Crystal, Case, Method, Harmonic average of the effective mass of holes over crystal directions [m0], G_Hill [GPa], Aggregate Young's modulus Y (VRH) [GPa], Elastic constant C11 [GPa], Elastic constant C12 [GPa]
chalcopyrite ZnSiAs₂, using the ZnGeAs₂ cell parameters, PBEsol, 0.119, 42.33, 102.8, 99.68, 40.03